NiRh3Ca2 (#166), uniaxial strain ε = +2% along [1-100] by r2SCAN+rVV10 -> volume 17 Å³ per atom
W2TaTi2N5 (#156) by MACE-MPA-0 (machine-learned potential) -> bulk modulus 358 GPa
Zn5MgO6 (#157) by PET-OMAD-S (machine-learned potential) -> volume 12 Å³ per atom
Ti2TaAl5 (I4/mmm) by PET-OMAD-S (machine-learned potential) -> shear modulus (Hill average) 70.51 GPa, Young's modulus (Hill average) 176.4 GPa, elastic constant C11 180.5 GPa, elastic constant C12 86.14 GPa, elastic constant C13 84.48 GPa, elastic constant C33 193.0 GPa
In2RbKAs2O (#8) by RS-DDH -> calculated band gap 1.6 eV
PtBe5 (#216), (001) biaxial strain, ε = -1.2% by MS2 -> volume 9 Å³ per atom
InAlGa2TeSe3 (Cm), +0.8% biaxial strain in the (100) plane by HSE06+D3(BJ) -> lowest optical phonon at the zone centre (negative if imaginary) 48.40 cm⁻¹
SnHg2SiSb4 (#82) by r2SCAN -> density 6.592 g/cm³, mean distance to the nearest neighbour 2.689 Å, lattice constant a 6.439 Å, lattice constant c 12.58 Å, mean distance from the Sb site to its 4 nearest neighbours 2.770 Å
Zr3W (Pm-3n) by BLYP -> calculated band gap 0.0 eV
W2S3Te (#156), uniaxial strain ε = +2% along [11-20] by rVV10 -> lowest optical phonon at the zone centre (negative if imaginary) 22.46 cm⁻¹
ZnCuLi3Hf (#160) by PET-OMat-S (machine-learned potential) -> elastic constant C44 28.92 GPa, Poisson's ratio (Hill average) 0.273, longitudinal speed of sound in a polycrystal 3.926 km/s, transverse speed of sound in a polycrystal 2.193 km/s, elastic Debye temperature 296.8 K
GaNi2Y2 (#71), (001) biaxial strain, ε = -0.75% by HSE06 -> density of states within about 0.2 eV of the Fermi level 0.440 states/eV per atom, energy relative to the unstrained cell 1.201 meV/atom, mean in-plane stress, positive in tension -1.362 GPa
IrNbZr2 (#40) by PBEsol -> resistivity at 300 K 57 μΩ cm
smithsonite (zinc(II) carbonate) (#167) by TASK -> calculated band gap 5.3 eV
Ruddlesden-Popper Ba2ZrO4 (I4/mmm), -4.5% biaxial strain in the (001) plane by SevenNet-l3i5+D3(BJ) (machine-learned potential) (remark: without LO-TO splitting) -> top optical phonon 677 cm⁻¹
Ga3In2P2As3 (#44), (001) biaxial strain, ε = +1% by PBEsol -> volume 24 Å³ per atom